First-principles data

## Cl6 K1 V2 in P-31m
SevenNet-0 (machine-learned potential) results
bulk modulus K: 17 GPa